At the RPBE level, Fe diffusion along the Σ9 (221)[1-10] symmetric tilt grain boundary in fcc Cu (remark: the same calculation in r2SCAN missed its lab check) shows an energy change on segregation from the lowest-energy site in bulk Cu (negative if energetically favourable) of -0.03 eV.